Simulation summary

Q: What does RPBE give for a single H adatom on W(100) (remark: the same calculation in r2SCAN+rVV10 missed its lab check on barriers)?
A: The hopping diffusion barrier in the easiest direction is 0.410 eV and the hopping diffusion barrier in the second easiest direction is 0.638 eV.

Q: What does HSE06 ΔSCF on r2SCAN+rVV10 geometries give for a C atom (in C11H10Co2O5; bonded to 2 C and 2 Co) of the adsorbed product of the step CCTBA → CO* + C11H10Co2O5* (CCTBA dissociates at its Co-C bond) on clean (0001)-oriented α-Al$_2$O$_3$ surface (surface coverage 0.73 nm⁻²) (remark: its lab check passed, but had no case like this; the product may have lower forms)?
A: The core-level C 1s binding energy (from the vacuum level of the adsorbate-free surface, calibrated to one measured line) is 289.72 eV.